First-principles data

crystal & symmetry & theory & result \\
\hline
MnRh$_{5}$Zn$_{2}$ & I4/mmm & r2SCAN & ω$_{p}$ 3.15 eV; root-mean-square Fermi velocity 2.47 ×10⁵ m/s; bulk resistivity × electron mean free path 13.8 ×10⁻¹⁶ Ω m²; minimum plasma frequency 3.00 eV; maximum plasma frequency 3.22 eV; ρ$_{0λ}$ along the best axis 13.4 ×10⁻¹⁶ Ω m² \\
Mg$_{8}$In$_{3}$Sn$_{2}$ & Cmmm & r2SCAN & ω$_{p}$ 2.82 eV; root-mean-square Fermi velocity 5.53 ×10⁵ m/s; bulk resistivity × electron mean free path 37.4 ×10⁻¹⁶ Ω m²; minimum plasma frequency 1.76 eV; maximum plasma frequency 3.50 eV; ρ$_{0λ}$ along the best axis 26.0 ×10⁻¹⁶ Ω m² \\
LaPt5Ge2 & Immm & r2SCAN & ω$_{p}$ 3.56 eV; root-mean-square Fermi velocity 4.31 ×10⁵ m/s; bulk resistivity × electron mean free path 18.5 ×10⁻¹⁶ Ω m²; minimum plasma frequency 3.43 eV; maximum plasma frequency 3.79 eV; ρ$_{0λ}$ along the best axis 14.9 ×10⁻¹⁶ Ω m² \\
Y$_{2}$Pd$_{3}$Ga$_{4}$ & Cmce & r2SCAN & ω$_{p}$ 3.17 eV; root-mean-square Fermi velocity 3.81 ×10⁵ m/s; bulk resistivity × electron mean free path 20.5 ×10⁻¹⁶ Ω m²; minimum plasma frequency 2.76 eV; maximum plasma frequency 3.55 eV; ρ$_{0λ}$ along the best axis 16.4 ×10⁻¹⁶ Ω m² \\
KCuHfTeSe$_{2}$ & P2$_{1}$/m & r²SCAN+rVV10 & ω$_{p}$ 0.50 eV; root-mean-square Fermi velocity 1.86 ×10⁵ m/s; bulk resistivity × electron mean free path 397 ×10⁻¹⁶ Ω m²; minimum plasma frequency 0.20 eV; maximum plasma frequency 0.78 eV; ρ$_{0λ}$ along the best axis 180 ×10⁻¹⁶ Ω m² \\
Pu2C3-type Yb$_{2}$C$_{3}$ & - & r2SCAN & ω$_{p}$ 1.44 eV; root-mean-square Fermi velocity 1.51 ×10⁵ m/s; bulk resistivity × electron mean free path 37.6 ×10⁻¹⁶ Ω m² \\
LaRh2Ge & Cmcm & r2SCAN & ω$_{p}$ 3.02 eV; root-mean-square Fermi velocity 4.06 ×10⁵ m/s; bulk resistivity × electron mean free path 23.1 ×10⁻¹⁶ Ω m²; minimum plasma frequency 2.43 eV; maximum plasma frequency 3.30 eV; ρ$_{0λ}$ along the best axis 19.7 ×10⁻¹⁶ Ω m² \\
Sc$_{4}$SnC$_{2}$As & P$\bar{6}$m2 & r2SCAN & ω$_{p}$ 4.91 eV; root-mean-square Fermi velocity 8.93 ×10⁵ m/s; bulk resistivity × electron mean free path 18.6 ×10⁻¹⁶ Ω m²; minimum plasma frequency 0.24 eV; maximum plasma frequency 6.01 eV; ρ$_{0λ}$ along the best axis 12.4 ×10⁻¹⁶ Ω m² \\